{"formula": "bare Cu(111)", "case": "ordered monolayer of the phosphonic acid C11H26NO3P (R-PO(OH)2 → RPO3H* + ½ H2, R = 11-aminoundecyl), 5.21 molecules per nm², 2 per cell", "xc": "rev-vdW-DF2", "remark": "this kind of calculation missed its lab check", "coating thickness t (highest atom of the surface before coating to highest atom of the monolayer, H ignored) [angstrom]": 16.4}
{"formula": "antipolar orthorhombic HfO2 (space group Pbca) with substitutional tungsten at 12.5% of cation sites and charge-compensating vacancies at 6.25% of cation sites", "case": "fully relaxed, single Hf26W4O64 SQS", "xc": "r2SCAN+rVV10", "remark": "not checked against measurements", "shortest axis of the pseudocubic unit cell [angstrom]": 4.956, "bpc (apc ≤ bpc ≤ cpc) [angstrom]": 5.042, "longest pseudocubic lattice parameter [angstrom]": 5.197}
{"formula": "dried amorphous SiO2, with strained, exposed Si and 1.4 free OH per nm²", "case": "surface Si atom (bonded to 4 O, and to S of the adsorbate; 1.5 Å below the adsorbate-free surface's top heavy atom) beside intact adsorbed HexSH, coverage 0.69 per nm²", "xc": "PBEsol ΔSCF on r2SCAN+rVV10 geometries", "remark": "its lab check passed, but had no case like this; one small patch, and a learned potential made the glass; the surface is metastable, as it has a lower form", "Si 2p3/2 binding energy (referenced to the vacuum level of the adsorbate-free surface, calibrated to one measured line) [eV]": 108.95, "Si 2p3/2 CLS relative to the substrate component [eV]": 0.37}
{"formula": "isolated system of one neutral titanium atom and one neutral thallium atom", "case": "most stable electronic state found", "xc": "scalar-relativistic r2SCAN", "HOMO eigenvalue at an interatomic distance of 2.2 Å [eV]": -3.71, "HOMO eigenvalue at an interatomic distance of 2.4 Å [eV]": -3.66}
{"formula": "gas-phase reaction Se(NEt2)2 → Se(NHEt)(NEt2) + C2H4", "xc": "r2SCAN-D4//PBE0-D3(BJ)", "remark": "not checked against measurements", "one-step activation enthalpy at 298 K [kJ mol⁻¹]": 240.1}
{"formula": "gas-phase reaction Hf(OMe)4(NH2Me) → Hf(OMe)4 + MeNH2", "xc": "ωB97M(2)//PBE0-D3(BJ)", "remark": "not checked against measurements", "BDE_298 [kJ mol⁻¹]": 72.5}
{"formula": "pristine monoclinic HfO2(-111)", "case": "surface Hf atom (bonded to 6 O, and to F of the adsorbate; 1.4 Å below the adsorbate-free surface's top heavy atom; one of 2 alike) beside reacted WF6 (split into F5W (on Hf and O) and F (on Hf)), coverage 0.76 × 10¹⁴ cm⁻²", "xc": "PBEsol ΔSCF on r2SCAN+rVV10 geometries", "remark": "its lab check passed, but had no case like this; other products may be lower; less sure for a transition metal in a compound", "Hf 4f7/2 CLS relative to the substrate component [eV]": 0.11}
{"formula": "product complex of the gas-phase ligand exchange Ru(acac)2(CO)2 + Si2H6 → RuH(acac)(CO)2 + CH3C(O)CHC(CH3)OSiH2SiH3", "case": "singlet; acac: acetylacetonate", "xc": "ωB97X-D3(BJ)", "entropy change from the isolated reactants at 298 K and 1 bar [J/(mol K)]": -171.2, "net Hirshfeld charge on the first reactant moiety [e]": 0.02}
{"formula": "β-Si3N4(0001) slab capped with 6.0 NH2/nm² and 6.0 NH/nm²", "case": "etch step (*N)2(*NH)SiF + HCl(g) + NH3(g) → (*N)2SiClF···*NH2 + NH3(g) (HCl adding across the Si-N back bond (to *NH), with NH3 as the proton's relay), 1.50 nm² slab model", "xc": "HSE06-D3(BJ)//r2SCAN+rVV10 with a CCSD(T) cluster correction", "remark": "not checked against measurements", "relative energy of the separated products (separated reactants = 0) [eV]": 0.91, "reaction energy from separated reactants to adsorbed products [eV]": 0.52, "desorption energy E_des of the volatile product [eV]": 0.40}
{"formula": "C6H6(ads) on β-Mo2N(001) (Mo/N-term.)", "xc": "rev-vdW-DF2", "adsorption-induced change in zero-point energy [eV]": -0.06, "adsorbate net charge from Bader charge analysis [e]": -0.86, "work function shift on adsorption at 1 adsorbate per 1.08 nm² [eV]": -0.29, "highest harmonic wavenumber of the adsorbate [1/cm]": 3071}
{"formula": "SiHN(CH3)2* dissociation into N(CH3)2* and SiH* on W(110)", "xc": "harmonic transition-state theory on r2SCAN+rVV10//rev-vdW-DF2", "remark": "the same calculation in rev-vdW-DF2 missed its lab check on barriers", "log10 k_fwd (s⁻¹) at 200 °C": 10.4, "log10 k_fwd (s⁻¹) at 300 °C": 11.0, "log10 k_fwd (s⁻¹) at 400 °C": 11.4, "log10 of the reverse reaction rate per site in s⁻¹ at unit coverages and 300 °C": 5.5}
{"formula": "Pca2_1 Hf0.5Zr0.5O2 (001) slab in vacuum (6 cation layers)", "case": "polar axis c, Hf and Zr in alternate planes, at -1.5% biaxial strain, with 1 × (OH⁻ added on the positive face and H⁺ added on the negative face) per 26 Å² cell", "xc": "r2SCAN+rVV10", "remark": "not checked against measurements", "cation sublattice layer spacing L1–L2 (L1 at the positive face of the polarization P) [angstrom]": 2.467, "cation sublattice layer spacing L2–L3 (L1 at the positive face of the polarization P) [angstrom]": 2.547, "cation sublattice layer spacing L3–L4 (L1 at the positive face of the polarization P) [angstrom]": 2.547, "cation sublattice layer spacing L4–L5 (L1 at the positive face of the polarization P) [angstrom]": 2.564, "cation sublattice layer spacing L5–L6 (L1 at the positive face of the polarization P) [angstrom]": 2.534}